interfacial O vacancy in the SiO2/Si(001) model 2, 3.9 Å into the amorphous SiO2 from interface 1, site bonded to 2 Si, EF at the VBM of Si, vs. O2 molecules by DFT-r2SCAN (remark: one site in one model; not checked against measurements) => formation energy (q = 0) 5.50 eV
bare Mo(110), bis(tert-butylimido)bis(dimethylamido)molybdenum adsorbed on a full inhibitor layer of acetic acid (bound by AcOH → C2H3O* + O* + ½ H2; 3.9 per nm²), 1.54 nm² cell by transition-state theory on r2SCAN+rVV10 (remark: not checked against measurements; with estimated vibrations) => Arrhenius Ea for molecular desorption at 250 °C 0.91 eV, log10 of the pre-exponential factor for molecular desorption in s⁻¹ at 250 °C 19.7, log10 of the first-order rate constant for molecular desorption in s⁻¹ at 150 °C 8.9, log10 of the first-order rate constant for molecular desorption in s⁻¹ at 250 °C 11.0, log10 of the first-order rate constant for molecular desorption in s⁻¹ at 350 °C 12.4
amorphous indium gallium zinc oxide with an atomic ratio of In:Ga:Zn = 4:1:1, O atom (bonded to 2 In and 1 Ga; 2.44 Å from the defect) at an O vacancy holding two H (charge 0; as two H on metals; the missing O was bonded to 2 In, 1 Ga and 1 Zn; nearest metals Ga at 2.0 Å, In at 2.4 Å, Zn at 2.4 Å, In at 2.5 Å and In at 3.2 Å) by DFT-r2SCAN (remark: not checked against measurements; a learned potential made the glass; with the core hole its sign may differ) => O 1s binding energy shift in the initial-state approximation, relative to the O mean in the pristine film 0.26 eV, ΔEB(O 1s, initial state) with respect to the same site in the defect-free cell 0.19 eV
unsupported (001) nanosheet of 6 cation layers taken from the θ polymorph of Al2O3 (C2/m), Miller indices referred to a 11.8 × 2.9 × 5.6 Å cell, 2×1 surface cell, 3 H2O adsorbed per 34 Å² cell on each surface by r2SCAN+rVV10 (remark: the same calculation in HSE06 missed its lab check; some molecules are loosely bound and turn easily; sensitive to the arrangement of H; the k-mesh can miss a band edge) => ionisation energy from the bulk band edge (face with the higher vacuum level) 7.39 eV, ionisation potential from the bulk valence band maximum at the lower-vacuum-level face 6.91 eV